## Sb on Si's site near the interface of pseudomorphic Si0.75Ge0.25 on Si(001), 2.1 Å into the Si0.75Ge0.25 from interface 1, at a site bonded to 4 Si
DFT-HSE06 results
remark: one site in one model
total spin moment in charge state +1: 0.00 Bohr magnetons
nearest-neighbour distance of the Sb atom (Sb–Si), q = +1: 2.555 Å
IAO atomic charge of Sb for the defect in charge state +1: 0.30 e

## O vacancy with 2 N in place of 2 O beside it near the interface of HfO2 on Si(001), 0.3 Å into the amorphous HfO2 from interface 1, the upper (001) face of Si against HfO2
DFT-HSE06 results
remark: one site in one model; its rebonding leaves an atom further out short of a bond
total spin moment in charge state -2: 0.00 Bohr magnetons

## V_Ga close to the coherent Al0.5Ga0.5N/GaN(0001) heterointerface, Al0.5Ga0.5N strained to GaN, 4.2 Å into the GaN from interface 2, the N face, (000-1), of GaN against Al0.5Ga0.5N, at a site bonded to 4 N
DFT-HSE06 results
remark: one site in one model; the defect moves or rebonds away from this site
total spin moment in charge state +4: 1 Bohr magnetons
R_min(N-N) across the vacancy (charge +4): 1.43 Å
Hirshfeld spin population of the most spin-polarized atom, N, charge state +4: 0.42 Bohr magnetons

## an O vacancy with added H near the interface of amorphous HfO2 on amorphous Al2O3, 5.0 Å into the amorphous Al2O3 from interface 1
DFT-HSE06 results
remark: one site in one model; the passivant doesn't stay bonded at the defect; its depth differs with its charge
total spin moment in charge state +3: 0.00 Bohr magnetons
nearest-neighbour distance of the H atom (H–O), q = +3: 0.968 Å
IAO atomic charge of H for the defect in charge state +3: 0.40 e